compound, symmetry, theory, result
Rb2C6O4Br2·2H2O, P2_1/c, r²SCAN+rVV10, C11 24.8 GPa; C12 15.8 GPa; C13 16.9 GPa; C22 47.1 GPa; C23 18.6 GPa; C33 47.9 GPa
C8H14CuO12, P2_1, r²SCAN+rVV10, C11 110 GPa; C12 17.8 GPa; C13 8.9 GPa; C22 49.8 GPa; C23 16.6 GPa; C33 27.6 GPa
parkerite-type Ni3Bi2Se2, -, r2SCAN, C44 8.3 GPa; C55 24.7 GPa; C66 19.6 GPa; C15 -2.3 GPa; C25 1.6 GPa; C35 -1.4 GPa
LaMnFeSi2, I-4m2, r2SCAN, C11 168 GPa; C12 40.8 GPa; C13 61.2 GPa; C33 165 GPa; C44 91.0 GPa; C66 76.1 GPa